YZn₂Sn₂ (space group #129) was studied in PET-OMat-S (machine-learned potential) (remark: doubtful: it relaxed to a cell whose proportions differ from the given one's by over 8%), where its lowest zone-centre optic mode frequency (negative when imaginary) equals -48.13 cm⁻¹. Within DFT-LDA, ZrPo (space group #194) (uniaxial strain ∥ [1-100]: +1.5%, transverse dimensions constant) is found to have a lowest zone-centre optic mode frequency (negative when imaginary) of 94.60 cm⁻¹. Within HSE06 hybrid DFT, W₇Ni (space group #229) is found to have a lowest zone-centre optic mode frequency (negative when imaginary) of 40.58 cm⁻¹. Pt₄Au₃ (space group #146) was studied in PET-OMAD-S (machine-learned potential), where its lowest zone-centre optic mode frequency (negative when imaginary) equals 83.84 cm⁻¹.